Calculated properties

TPSS predicts that a N_{C} center in Zr2AlC MAX phase (1 out of 8) (remark: doubtful: it includes the strain energy of another functional's geometry) has a substitution energy of -1.9 eV.